First-principles data

With r²SCAN, we obtain for tetragonal Mg2P2Sr [I4/mmm, #139] an energy of formation of -1.01 eV/atom.

Calculations on rhombohedral strontium zinc oxide [R-3m, #166] (at 12 GPa) with PBEsol+D3(BJ)+U (remark: without LO-TO splitting) yield a top optical phonon of 845 cm-1.

With HSE12, we obtain for triclinic Cl6PdS2 [P-1, #2] (at 3 GPa) a calculated smallest direct gap of 3.325 eV.

With PBEsol, we obtain for tetragonal Ag2BO4Sc [I-4, #82] an elastic constant C33 of 181.2 GPa, an elastic constant C44 of 3.07 GPa and a Poisson's ratio (Hill average) of 0.462.